DFT results

When a Zn atom (bonded to 4 O at 1.88 to 2.27 Å) in amorphous InGaZnO4 of low density (4.75 g/cm³) (defect-free, quenched sample 5) is calculated with r²SCAN (remark: such values missed their lab check; a learned potential made the glass), the ⁶⁷Zn NQCC (C_Q) is -31.0 MHz and the quadrupole asymmetry parameter η is 0.88.